Calculated properties

| formula | symmetry | functional | remark | SHG tensor component d22 [pm/V] | SHG tensor component d33 [pm/V] | SHG tensor component d31 [pm/V] |
|---|---|---|---|---|---|---|
| rhombohedral gallium monotelluride | R3m, rhombohedral | r²SCAN | signs depend on the cell's orientation | 54.8 | -13.5 | -5.17 |